Calculated properties

compound & space group & case & functional & remark & result \\
\hline
reaction [Pb(C$_2$H$_3$O$_2$)(H$_2$O)$_3$]⁺ + C$_2$H$_3$O$_2$⁻ ⇌ [Pb(C$_2$H$_3$O$_2$)$_2$(H$_2$O)] + 2 H$_2$O in aqueous solution & - & ligand, in any protonation state: acetate & PBE0-D3(BJ)/SMD//B3LYP-D4 with no outer waters & the same calculation in ωB97M-V/SMD missed its lab check; the method's mean absolute error on like measurements is 10.0 log units & log₁₀ K$_{bind}$ (25 °C) 7.0 \\
overall reaction Ti(CH$_3$CH(CH$_3$)O)4(g) + 2 SiH$_3$Cl(g) → TiSi$_2$(s) + 4 CH$_3$C(CH$_3$)O(g) + 4 H$_2$(g) + 2 HCl(g) & - & - & ωB97M(2) with measured sublimation enthalpies and rev-vdW-DF2's formation energy of the solid & the same calculation in ωB97M-V missed its lab check & ΔH$_r$ at 298 K 5.86 eV \\
GaN & - & Fe on the Ga site neighboring Be on the Ga site, charge -1, spin 5/2, about C1 symmetry, nucleus: Ga with 4 N at 1.94 to 1.96 Å, 3.24 Å from the atom with the most spin & DD-PBE0 on HSE06 geometries & the isotropic part lacks core polarization & Fermi contact term for ⁶⁹Ga 7.43 MHz; dipolar hyperfine coupling T(⁶⁹Ga) (A∥ = A$_{iso}$ + 2T) 0.91 MHz \\
non-crystalline In-Ga oxide of metal composition In:Ga = 1:1 & - & Ga atom (with a share of the trapped electrons; neighbours O at 1.84, 1.92 and 1.96 Å; nearest metal In at 2.62 Å; 1.5 Å from the defect) at an O vacancy holding one H (charge -1; as H on metal; the missing O was bonded to 2 In and 1 Ga; nearest metals Ga at 1.5 Å, In at 1.8 Å, In at 2.3 Å, Ga at 3.0 Å and Ga at 3.3 Å) & HSE06 on r2SCAN geometries & such values missed their lab check; a learned potential made the glass; it may ionize in a larger cell; metals trap two of the electrons, and in HSE06 such forms are almost never as stable as charge +1 & ⁷¹Ga quadrupolar coupling constant C_Q -20.3 MHz; electric-field-gradient (EFG) asymmetry η 0.20 \\
Ru & P6$_3$/mmc, no. 194 & Cl-O pair (Cl off-centre on a vacant Ru site and interstitial O), supercell of 96 sites, pair distance 4.22 Å, 1 shared host neighbour, Cl with 4 and O with 4 neighbouring Ru & RPBE on rescaled r2SCAN geometries & not checked against measurements; may include binding to the vacancy beside Cl; the interaction reaches far, so further shells and periodic images may matter & binding energy of the complex (positive if association is favoured) 0.198 eV \\
Si(100)-(2×1), with one H on each dimer atom & - & band of the umbrella of CH3 bonded to O (mixed with the antisymmetric deformation of CH3 bonded to C; antisymmetric deformation of CH3 bonded to O; one mode per cell) at the reacting site after the step Si-H* + Hf(MeCp)2Me(OMe) → Si-Hf(MeCp)2(OMe)* + CH4, 1.2 nm² cell & rev-vdW-DF2 & not checked against measurements; the product may have lower forms & infrared band strength per cell for out-of-plane polarisation 0.5 km/mol \\
4H-SiC(0001) with single-bilayer steps and hydrogen passivation everywhere but the reaction site & - & reaction H(g) + NH2* → NH* + H2(g) (abstraction by a radical) at a surface C atom at a step's edge, co-adsorbed H on an adjacent C, slab supercell with 2.62 nm² surface area per side & HSE06-D3(BJ)//r2SCAN+rVV10 & r2SCAN+rVV10 missed its lab check on barriers & activation energy from the adsorbed state 0.19 eV; E$_{TS}$ relative to separated reactants 0.14 eV; backward barrier from the adsorbed products 0.67 eV; maximum uphill energy along the full pathway through desorption, from any state to any later one 0.19 eV \\
amorphous In-Ga oxide (In:Ga = 1:5) & - & Ga atom (bonded to 4 O; 2.99 Å from the defect) at an O vacancy with two H 3.9 and 4.1 Å away (charge 0; as two H on metals; the missing O was bonded to 3 Ga; the metals nearest to the vacant site are Ga at 2.1 Å, Ga at 2.1 Å, Ga at 2.8 Å, Ga at 2.9 Å and Ga at 2.9 Å) & r²SCAN & not checked against measurements; a learned potential made the glass; includes a lasting rearrangement of the glass; with the core hole its sign may differ & initial-state Ga 1s core-level binding energy shift relative to the Ga average in the defect-free film -0.26 eV; Ga 1s BE shift (initial state only, same atom, defective minus pristine) -0.34 eV \\
Mg_4 on the (101) face of α-cristobalite SiO$_2$, single silanol number 4.9 OH/nm² & - & most favorable adsorption geometry found, cluster unreacted with the surface & rev-vdW-DF2 & the same calculation in r2SCAN+rVV10 missed its lab check & cluster binding energy per atom vs. separated adatoms on the surface (positive = bound) 0.28 eV; energy per atom relative to the bulk metal 0.92 eV; mean adsorption energy per atom relative to free atoms (positive = exothermic) 0.45 eV; energy cost of dividing into two surface-bound clusters with 2 and 2 atoms 0.93 eV \\
surface reaction N$_2$H$_4$* → NH$_2$NH* + H* over Ir(211) in the presence of 1.6 adsorbed acac groups per nm² & - & 1.82 nm² cell, acac: acetylacetonate & harmonic transition-state theory on r2SCAN+rVV10//rev-vdW-DF2 & the same calculation in rev-vdW-DF2 missed its lab check on clean surfaces' barriers; the layer has a lower arrangement that the search missed; the layer rearranges into a lower form than its reference; the search may have missed a lower arrangement of the layer; any barrier to entering the layer is left out & decadic logarithm of the reactive sticking coefficient at 300 °C in the absence of blocking by the layer 0.0 \\
perovskite-type BaTiO$_3$ in which lead replaces 4 of the barium atoms in 8 formula units & - & unstressed P42mc structure, one quasi-random configuration, a ≤ b ≤ c in pseudocubic notation & PBEsol & not checked against measurements & cell length a 3.921 Å; b 3.921 Å; length of lattice vector c 4.102 Å; cell volume per formula unit 63.05 Å3; mean interoctahedral B–X–B bond angle 170.4 ° \\
amorphous indium gallium zinc oxide with an atomic ratio of In:Ga:Zn = 3:2:1 & - & In atom (bonded to 6 O; to 5 O without the defect; 3.88 Å from the defect) at an O vacancy (charge 0; the missing O was bonded to 2 In and 1 Ga; nearest metals In at 1.5 Å, In at 1.8 Å, Ga at 2.2 Å, In at 3.6 Å and Ga at 3.7 Å) & LAK on r2SCAN geometries & such values missed their lab check, which had only other elements; a learned potential made the glass; the structure isn't a minimum in HSE06 & ¹¹⁵In NMR quadrupolar coupling parameter C_Q 233 MHz \\
non-crystalline In-Ga oxide of metal composition In:Ga = 1:2 & - & Ga atom (bonded to 4 O; 3.16 Å from the defect) at interstitial H (charge +1; as a hydroxyl; nearest metals In at 2.5 Å, In at 2.5 Å, In at 2.7 Å, Ga at 2.7 Å and Ga at 2.7 Å) & r²SCAN & such values missed their lab check; a learned potential made the glass & ⁷¹Ga quadrupolar coupling constant C_Q 10.4 MHz; electric-field-gradient (EFG) asymmetry η 0.39 \\
clean c-TaN(100) with a distorted structure & - & Cl atom (bonded to Ta of the surface) of reacted InCl3 (split into Cl2In (on Ta) and Cl (on Ta)), θ = 0.65 nm⁻² & RPBE ΔSCF on r2SCAN+rVV10 geometries & not checked against measurements; the thin slab distorts; the surface is metastable, as it has a lower form; the slab is probably too thin, so it may be 0.4 eV off; other products may be lower & ΔBE(Cl 2p3/2) vs. Cl bonded to In in InCl$_3$(g) (adsorbate-free surface work function Φ added) -4.25 eV \\
Al(C2H5)Cl2 adsorbed on Al-terminated NiAl(100) & - & - & detailed balance with unit sticking on optB88-vdW//rev-vdW-DF2 & the same calculation in rev-vdW-DF2 missed its lab check on binding energies & log10(k$_d$/s⁻¹) for desorption at 200 °C -10.4; log10(k$_d$/s⁻¹) for desorption at 300 °C -5.6; log10(k$_d$/s⁻¹) for desorption at 400 °C -2.2 \\
baddeleyite-type HfO$_2$ & - & W on the Hf site neighboring La on the Hf site, charge +2, spin 1/2, about C1 symmetry, nucleus: Hf with 7 O at 2.01 to 2.24 Å, 2.22 Å from the atom with the most spin & DD-PBE0 on HSE06 geometries & the isotropic part lacks core polarization & ¹⁷⁷Hf Fermi contact hyperfine interaction -8.27 MHz; dipolar ¹⁷⁷Hf hyperfine coupling constant T (A∥ = a$_{iso}$ + 2T) -0.42 MHz \\
amorphous indium gallium zinc oxide with an atomic ratio of In:Ga:Zn = 1:4:1 & - & O atom (bonded to 2 Ga and 1 Zn; to 3 Ga without the defect; 1.68 Å from the defect) at an O vacancy holding one H (charge -1; as H on metal; the missing O was bonded to 2 Ga; nearest metals Ga at 1.9 Å, Ga at 2.3 Å, Zn at 2.6 Å, Ga at 2.9 Å and Zn at 3.0 Å) & r²SCAN & not checked against measurements; a learned potential made the glass; metals trap two of the electrons, and in HSE06 such forms are almost never as stable as charge +1; without the cell's charged background, about 0.2 eV higher per unit of positive charge; with the core hole its sign may differ & initial-state O 1s core-level binding energy shift relative to the O average in the defect-free film -0.51 eV; O 1s BE shift (initial state only, same atom, defective minus pristine) -0.85 eV \\
Zr$_2$Al$_2$O$_7$ glass & - & reaction Zr-O + NH3 → Zr-NH2 + H-O of one molecule with one Zr-O bond, one selected 2.03 Å bond with a low TS and a low product, the attacked Zr bonded to 7 O, the leaving O bonded to 1 Al and 2 Zr at 104° and 129° to the bond & rev-vdW-DF2 on r2SCAN+rVV10 geometries & barely checked against measurements; a learned potential made the glass; other bonds change too; probably about 0.2 eV too low, to judge by coupled cluster on molecules; the search is unsure in glasses with a metal; the attacked bond doesn't fully break & ΔE‡ (relative to the separated gas molecule and glass) 1.28 eV \\
ZrSiO$_4$ glass & - & one Ne atom, at rest in the lowest-energy site of one cell, centered 2.52 Å from the nearest atom of the pristine glass, shortest contact Ne–O 2.59 Å & r2SCAN+rVV10 & a learned potential made the glass & maximum guest harmonic frequency in the frozen-host approximation 180 cm^-1; 2nd largest harmonic wavenumber of the guest species with the host immobilized 130 cm^-1; 3rd highest harmonic frequency of the guest (host atoms fixed) 90 cm^-1 \\
wurtzite-structure ZnO with 2.08% cation-site occupancy by cerium and 2.08% charge-compensating metal-site vacancies & - & σ = 0, Zn$_{46}$CeO$_{48}$ SQS (one configuration), homogeneous P reversal, wurtzite → h-BN-like → inverted wurtzite & PBEsol & not checked against measurements & ferroelectric switching barrier 118.6 meV per formula unit; energy difference between the reversed and initial states at fixed dopant positions -0.1 meV per formula unit; spontaneous polarization P$_s$ (half the switched charge along c) 88.9 μC/cm2 \\
non-crystalline In-Ga oxide of metal composition In:Ga = 3:1 & - & O atom (bonded to 1 In and 2 Ga at 1.83 to 2.15 Å), pristine, quenched model 8 & r²SCAN & such values missed their lab check; a learned potential made the glass & ¹⁷O quadrupole coupling constant (C_Q) 4.89 MHz; electric-field-gradient (EFG) asymmetry η 0.17 \\
amorphous indium gallium zinc oxide with an atomic ratio of In:Ga:Zn = 4:1:1 & - & In atom (bonded to 5 O at 2.06 to 2.31 Å) (the lower in coupling of 2 such), pristine, quenched model 5 & r²SCAN & such values missed their lab check, which had only other elements; a learned potential made the glass & ¹¹⁵In NMR quadrupolar coupling parameter C_Q -227 MHz; electric-field-gradient (EFG) asymmetry η 0.57 \\
B in fcc Cu (at the Σ3 (112)[1$\bar{1}$0] STGB) & - & interstitial, 1.6 solute atoms/nm² & r²SCAN & - & minimum B-Cu internuclear distance 2.03 Å; Bader charge of the B solute -0.32 e; solute-induced expansion normal to the boundary (relative to the clean boundary) 0.16 Å \\
TiO$_2$ glass & - & reaction Ti-O + CH3OH → Ti-OCH3 + H-O of one molecule with one Ti-O bond, one bond selected for low E$_{TS}$, r = 1.84 Å, CN(attacked Ti) = 6 O, CN(leaving O) = 2 Ti, θ(Ti–O–Ti) = 101° & r2SCAN+rVV10 & a learned potential made the glass & theoretical electronic gap of the cell at k = 0 before the gas molecule enters 3.00 eV; theoretical Γ-point band gap of the supercell in the pre-reaction complex 2.97 eV; theoretical zone-center band gap of the transition-state supercell 3.02 eV; theoretical E$_g$ (supercell, Γ, product state) 3.03 eV \\
Si dangling bond (backed by three O) with added SH near the interface of SiO2 on Si0.75Ge0.25(110) strained to Si & - & z = 4.3 Å into amorphous SiO$_2$, with z = 0 at interface 2 & HISS & one site in one model; shallow levels aren't counted; a lower structure may be missing & equilibrium defect charge state across the full band gap of Si$_{0.75}$Ge$_{0.25}$ 0.00 e \\
monoclinic Ga$_2$O$_3$ & - & H at an interstitial site neighboring C on the O site, O site, CN = 3 (Ga), d$_{avg}$ = 1.91 Å, M = 1 μB (q = +2), 0 μB (q = +1), metastable at q = +1 & HSE06 & it has rearranged away from the named sites; one charge is never the lowest (negative U); the host also self-traps holes; such barriers missed their lab check, and real ones can be far lower & classical hole-capture energy barrier from the crossing of the configuration-coordinate curves, initial charge +1 0.09 eV; nonradiative hole capture barrier in the Marcus approximation, charge state +1 before capture 0.01 eV \\
oxygen-transfer redox reaction RhH(PF$_3$)$_3$(g) + N$_2$O(g) → RhH(O)(PF$_3$)$_3$(g) + N$_2$(g) & - & - & ωB97M-V//ωB97X-D3(BJ) & this method missed its lab check on activation energies; a far lower saddle may exist & enthalpy of the transition state at 298 K relative to the separated reactants for step 2 of 2 on the triplet pathway 159.2 kJ/mol \\
the reaction Hf(MeCp)2(NH)* → Hf(MeCp)2* + NH* on Hf/N-terminated HfN(100) & - & - & harmonic transition-state theory on r2SCAN+rVV10//rev-vdW-DF2 & the same calculation in rev-vdW-DF2 missed its lab check on barriers; an adsorbate's ring lies on the surface, and has nearly left its metal; the barrier may be far too high, as the path may not begin at the reactant's lowest pose & log10(k$_1$/s⁻¹), forward step, T = 200 °C -11.9; log10(k$_1$/s⁻¹), forward step, T = 300 °C -7.5; log10(k$_1$/s⁻¹), forward step, T = 400 °C -4.5 \\
unfunctionalized AlN(10$\bar{1}$0) & - & ordered monolayer of the carboxylic acid C12H24O3 (R-COOH → RCOO* + H*, R = 11-hydroxyundecyl, H* on a surface anion), coverage 2.59 molecules nm⁻², 2 per surface cell & rev-vdW-DF2 & not checked against measurements & per-molecule reaction energy ΔE$_r$ (from the uncoated surface and gaseous reactant, ΔE$_r$ < 0 favorable) -5.40 eV; reaction energy per unit area relative to the uncoated surface and gas-phase molecules (negative = favorable) -14.0 eV/nm² \\
β-Si$_3$N$_4$(10$\bar{1}$0) carrying NH$_2$ at 4.5 per nm² and NH at 4.5 per nm², with 3.0 NH$_2$ per nm² converted to Cl & - & 1.32 nm^2 surface supercell & HSE06//r2SCAN+rVV10 & - & valence band maximum of the slab's upper half relative to vacuum -6.33 eV; lowest unoccupied state in the upper half of the slab, referenced to the vacuum level -1.09 eV \\
N on Si's site with added H near the interface of SiO2 on Si(001) (model 3) & - & 3.9 Å into the Si from interface 1 & HISS & one site in one model; shallow levels aren't counted & charge state of lowest formation energy over the whole Si band gap 0.00 e \\
O vacancy holding one H in amorphous In-W oxide (In:W = 14:1) & - & sample of 10 electron-trapping sites, Fermi energy at the conduction band edge & r²SCAN & a learned potential made the glass; not checked against measurements; single trapped electrons weren't searched, and may be lower in hybrids & proportion of sites with equilibrium charge state +1 100 % \\